## YPSe4 [P-1]
HLE17 results
remark: doubtful
harmonic mean of the directional hole effective masses: 1.651 m0